Within r2SCAN, C diffusion within the Σ5 symmetric tilt grain boundary with (310) boundary plane and [001] tilt axis in fcc Ir (remark: this method missed its lab check) is found to have an energy barrier for interstitial carbon migration parallel to [001] of 0.75 eV and an energy barrier for interstitial carbon migration parallel to [13̄0] of 1.03 eV. Within RPBE, C diffusion along the coincidence interface of Cu(111) with C-terminated 3C-SiC(-1-1-1) (domain-matched at 13:9 surface unit cells, 13.9° twist, SiC carrying strains of -1.4% and -1.4%) (remark: the same calculation in r2SCAN missed its lab check; an idealized interface) is found to have an energy barrier for interstitial carbon migration parallel to [1̄01] of 1.39 eV and an energy barrier for interstitial carbon migration parallel to [12̄1] of 1.39 eV. Within RPBE, C diffusion along the coincidence interface of Ir(111) with N-terminated wurtzite AlN(000-1) (matched at 4:3 surface cells, rotated by 30°, AlN strained by 1% and 1%) (remark: the same calculation in r2SCAN missed its lab check; an idealized interface) is found to have an energy barrier for interstitial carbon migration parallel to [1̄01] of 0.88 eV and an energy barrier for interstitial carbon migration parallel to [12̄1] of 0.88 eV. Within r2SCAN, C diffusion along the Σ3 (111)[1-10] symmetric tilt grain boundary in fcc Cu (remark: this method missed its lab check) is found to have an energy barrier for interstitial carbon migration parallel to [11̄0] of 0.97 eV and an energy barrier for interstitial carbon migration parallel to [112̄] of 0.97 eV.